First-principles data

| Compound | Case | Theory | Remark | Shortest Zn–O bond length [Å] | Distance from Zn to its farthest bonded O neighbor [Å] |
|---|---|---|---|---|---|
| hydroxylated wurtzite ZnO(0001) with a bridging OH density of 5.6 × 10¹⁴ cm⁻² | surface Zn atom (bonded to 4 O; 1.3 Å below the adsorbate-free surface's top heavy atom) beside intact adsorbed trisilylamine, at a coverage of 0.92/nm² | r²SCAN+rVV10 | the slab has an unscreened polarization field; at best metastable, as a reacted form is lower; a bond of the surface opens | 1.95 | 2.01 |